Formula, Symmetry, Case, Method, Result
SrCaPdGa, Amm2, -, r2SCAN, "density of states within about 0.2 eV of the Fermi energy 0.553 states/eV per atom; Fermi-surface average of v_F 5.026 10⁵ m/s; directionally averaged bare plasma frequency 4.119 eV; product of resistivity and electron mean free path, averaged over directions 17.27 10⁻¹⁶ Ω m²"
V2TaSn, Cmcm, cell parameters taken from Ti2TaSn, PBEsol, density of states within about 0.2 eV of the Fermi energy 0.953 states/eV per atom
Hf3Zn2Sn, P4/mmm, -, PET-OMat-S (machine-learned potential), G_Hill 33.64 GPa; Young's modulus (Voigt–Reuss–Hill average) 90.90 GPa; elastic stiffness constant C11 146.3 GPa; elastic stiffness constant C12 75.58 GPa; elastic stiffness constant C13 85.18 GPa; elastic stiffness constant C33 130.5 GPa
tetragonal silicon(IV) sulfide, I-42d, +1% [100] uniaxial strain, TASK, calculated band-gap energy 4.33 eV